* fcc Cu, (110) facet, d_slab = 6.3 Å: PBE DOS near E_F (about ±0.2 eV) 0.285 states/eV per atom
* BiCu [P63/mmc]: PET-OMAD-S (machine-learned potential) enthalpy of formation 0.1 eV atom⁻¹
* wurtzite CdTe [P63mc], (10-10) facet, d_slab = 4.0 Å: PET-MAD-S 1.6 (machine-learned potential) surface energy σ 0.2 J/m^2
* D022-Ga3Ti [I4/mmm], (100) facet, d_slab = 7.5 Å: LDA DOS near E_F (about ±0.2 eV) 0.743 states/eV per atom
* Zn4Cd4Mg2TeS9 [R3m], dopant pair: middle: LDA (remark: doubtful: it includes the strain energy of another functional's geometry) pair interaction energy (negative = attractive) -1.038 eV
* NiFeB2 [P21/m], (010) facet, d_slab = 9.0 Å: revPBE (remark: doubtful) DOS near E_F (about ±0.2 eV) 0.439 states/eV per atom
* ordered Hf0.5Ti0.5O2 [Pc], (010) facet, d_slab = 10.5 Å: PBEsol ionization potential 7.9 eV
* W2MoS3Se3 [Cm]: HSE06 calculated energy gap 1.4 eV
* PtIr3 [Pmmn], (001) facet, d_slab = 10.9 Å: PBE (remark: doubtful: it includes the strain energy of another functional's geometry) surface energy σ 2.8 J/m^2
* PbPd2Lu2 [P4/mbm], (100) facet, d_slab = 11.5 Å: PBEsol DOS near E_F (about ±0.2 eV) 0.507 states/eV per atom
* MnP-type PdGe [Pnma], (001) surface, 9.3 Å film: PBEsol work function φ 4.6 eV
* ordered NbAs0.5P0.5 [Imm2], (100) facet, d_slab = 6.7 Å: PBEsol work function φ 4.6 eV
* orthorhombic SiS2, aluminum substituting for silicon, 1-in-16 replacement: PET-OMat-S+D3(BJ) (machine-learned potential) substitutional energy -0.2 eV
* rh-In2O3, (0001) facet, d_slab = 7.3 Å: PET-OMat-S (machine-learned potential) surface energy σ 1.0 J/m^2
* B2 ScAg [Pm-3m], (110) surface, 7.3 Å film: PW91 surface energy σ 1.3 J/m^2
* ordered Mg0.75Zn0.25Se [Cm]: HSE06@PBE calculated energy gap 3.1 eV
* CoFe [P-6m2], (11-20) facet, d_slab = 6.1 Å: EAM (force field) surface energy σ 2.0 J/m^2
* Ga8InAlSb10 [Pm]: PBEsol cell volume per atom 29 Å³ per atom
* ordered Ge0.5Si0.5O2 [P-421m], (100) facet, d_slab = 6.5 Å: PBE ionization potential 8.5 eV
* GeSb2S4 [R3m], neutral sulfur vacancy (site 2 of 4), 28 atoms per supercell, pure elements as reference: rev-vdW-DF2 formation energy 1.5 eV
* In4P2AsSb [R3m], neutral phosphorus vacancy (site 1 of 2), 32 atoms/cell: PBE (remark: doubtful: the moment doesn't fit the electron count, so bands are partly filled on this k-mesh) total magnetization of the cell 0.556 μ_B, largest atomic spin magnetic moment 0.062 μ_B
* MoWS2Te2 [P3m1], neutral molybdenum vacancy, 24 atoms/cell: optB88-vdW calculated energy of the lowest unoccupied state relative to the highest occupied state 0.000 eV
* ZnMgSSe [P3m1], (11-20) facet, d_slab = 4.1 Å: PET-OMat-S (machine-learned potential) surface energy σ 0.3 J/m^2
* ReNCl4 [I4], neutral Re vacancy, 24-atom cell, from the pure elements: rev-vdW-DF2 formation energy 6.0 eV
* ordered Sn0.3125Ge0.6875 [Pm]: SevenNet-l3i5 (machine-learned potential) enthalpy of formation 0.0 eV atom⁻¹
* NbCuO3 [R-3c], (11-20) facet, d_slab = 10.3 Å: PBEsol electron affinity χ 4.8 eV
* W2MoS3Te3, freestanding sheet: Stillinger-Weber (force field) average in-plane Young's modulus of the sheet 86.77 N/m
* ZrTe2 [P-3m1], freestanding sheet, 1L: PBE+D3(BJ) energy of cleavage 0.6 J/m^2
* PtCuSn2 [P-3m1]: PBE (remark: doubtful: it includes the strain energy of another functional's geometry) enthalpy of formation -0.2 eV atom⁻¹
* Zn2MgO3 [I-4m2], aluminum substituting for zinc, 1-in-18 doping, with -2.4% equibiaxial strain parallel to (001): PBEsol a-axis length 3.160 angstrom, c 14.00 angstrom, doped-site bond distance d_avg, averaged over the 4 nearest neighbours 1.800 angstrom, change in average atomic volume 0.009 %
* TiSiC2 [P3m1], (11-20) facet, d_slab = 9.7 Å: LDA ionization potential 4.6 eV
* CaCoAuAl9 [P-6m2], Ga substituting for Al (10-fold site), 1 in 18: r2SCAN (remark: doubtful: it includes the strain energy of another functional's geometry) substitutional energy 0.2 eV